hexagonal Ta4Nb3 [P6/mmm], -1.2% biaxial strain in the (0001) plane
functional: r²SCAN
density of states within about 0.2 eV of the Fermi level: 0.817 states/eV per atom
mean in-plane stress, positive in tension: -3.900 GPa

TaMoPt2 [Pmmm]
functional: PBEsol
density of states within about 0.2 eV of the Fermi level: 0.759 states/eV per atom
mean Fermi velocity: 3.777 10⁵ m/s
shear modulus (Hill average): 144.0 GPa
Young's modulus (Hill average): 370.0 GPa
Drude plasma energy (mean over directions): 5.172 eV
resistivity times mean free path, ρλ (mean over directions): 9.748 10⁻¹⁶ Ω m²

orthorhombic LuPt [Cmcm]
functional: HSE06
density of states within about 0.2 eV of the Fermi level: 0.501 states/eV per atom
mean Fermi velocity: 6.279 10⁵ m/s

tetragonal TaNbCu3Al3 [P4mm]
functional: HSE06
density of states within about 0.2 eV of the Fermi level: 0.346 states/eV per atom